| Formula | Space group | experimental value | Functional | Remark | Bulk over shear modulus | Longitudinal sound speed [km/s] | Transverse sound speed [km/s] | Mean sound speed [km/s] | Debye temperature [K] | Minimum lattice thermal conductivity [W/(m K)] |
|---|---|---|---|---|---|---|---|---|---|---|
| Si$_{4}$Zn$_{4}$Zr$_{5}$ | I4/m | - | r²SCAN | metallic, and in good metals electrons carry most of the heat | 1.71 | 6.05 | 3.47 | 3.85 | 446 | 1.1 |
| KMoO$_{6}$P | Fddd | - | r²SCAN | - | 2.09 | 4.67 | 2.52 | 2.82 | 341 | 0.89 |
| Au$_{2}$GeLa$_{2}$Sn | P3m1 | - | r²SCAN | metallic, and in good metals electrons carry most of the heat | 2.10 | 3.67 | 1.98 | 2.21 | 224 | 0.49 |
| AgTaO2(SeO3) | Pbcm | - | r²SCAN | - | 2.28 | 4.56 | 2.40 | 2.68 | 329 | 0.88 |
| La2Ir5Ga2 | R-3m | - | r²SCAN | metallic, and in good metals electrons carry most of the heat | 2.31 | 4.55 | 2.39 | 2.67 | 303 | 0.75 |
| IrNbNi$_{4}$ | F-43m | - | r²SCAN | metallic, and in good metals electrons carry most of the heat | 1.95 | 6.07 | 3.35 | 3.73 | 485 | 1.4 |
| Hf5MoN6 | C2/m | - | r²SCAN | metallic, and in good metals electrons carry most of the heat | 1.92 | 6.08 | 3.37 | 3.75 | 497 | 1.4 |
| CaIr$_{2}$TiZr | I-4m2 | - | r²SCAN | metallic, and in good metals electrons carry most of the heat | 4.08 | 4.39 | 1.88 | 2.13 | 230 | 0.60 |
| Bi$_{2}$La$_{6}$SbSe$_{3}$ | C2/m | - | r²SCAN+rVV10 | metallic, and in good metals electrons carry most of the heat | 1.82 | 3.97 | 2.24 | 2.49 | 234 | 0.47 |
| As$_{3}$HfSc$_{2}$ | I4/mmm | - | r²SCAN | metallic, and in good metals electrons carry most of the heat | 1.50 | 5.43 | 3.23 | 3.57 | 391 | 0.89 |
| La8Ir4Au | R-3m | - | r²SCAN | metallic, and in good metals electrons carry most of the heat | 2.20 | 2.63 | 1.40 | 1.56 | 144 | 0.29 |
| Bi$_{2}$Ge$_{2}$Sc$_{5}$ | Cmce | - | r²SCAN | metallic, and in good metals electrons carry most of the heat | 1.64 | 4.54 | 2.63 | 2.92 | 307 | 0.68 |
| Ca3Al2Si4 | C2/m | - | r²SCAN | metallic, and in good metals electrons carry most of the heat | 1.47 | 6.77 | 4.05 | 4.48 | 481 | 1.1 |
| Fe$_{2}$Se$_{2}$Tl | Cmcm | - | r²SCAN | - | 2.19 | 3.08 | 1.64 | 1.84 | 196 | 0.45 |
| FeSSe | P2$_{1}$/c | - | r²SCAN | - | 1.19 | 6.89 | 4.33 | 4.77 | 577 | 1.4 |
| Al$_{2}$CuLa$_{2}$ | C2/m | - | r²SCAN | metallic, and in good metals electrons carry most of the heat | 2.02 | 3.63 | 1.98 | 2.21 | 229 | 0.51 |
| AlPtRh | Pnma | - | r²SCAN | metallic, and in good metals electrons carry most of the heat | 2.58 | 5.18 | 2.62 | 2.93 | 362 | 1.0 |
| CaInMgPt | Cmc2$_{1}$ | - | r²SCAN | metallic, and in good metals electrons carry most of the heat | 2.16 | 3.85 | 2.06 | 2.30 | 243 | 0.56 |
| GaNb$_{6}$Pt | Pm-3 | - | r²SCAN | metallic, and in good metals electrons carry most of the heat | 2.40 | 5.53 | 2.87 | 3.21 | 370 | 0.94 |
| Fe$_{4}$Mn$_{3}$O$_{24}$V$_{6}$ | P-1 | - | r²SCAN+U | - | 2.29 | 6.45 | 3.39 | 3.79 | 483 | 1.3 |
| P$_{2}$Pd$_{2}$Y | I4/mmm | - | r²SCAN | metallic, and in good metals electrons carry most of the heat | 2.50 | 5.46 | 2.79 | 3.12 | 366 | 0.95 |
| OTi | P1 | OTi (cubic, Fm-3m): Debye temperature = 612 K | r²SCAN+U | - | 1.54 | 7.57 | 4.46 | 4.95 | 661 | 1.9 |
| FeMnN$_{2}$ | I-42d | - | r²SCAN | metallic, and in good metals electrons carry most of the heat | 2.93 | 6.70 | 3.25 | 3.65 | 492 | 1.5 |
| Au4GaSb | P-1 | - | r²SCAN | metallic, and in good metals electrons carry most of the heat | 7.19 | 2.79 | 0.96 | 1.09 | 119 | 0.36 |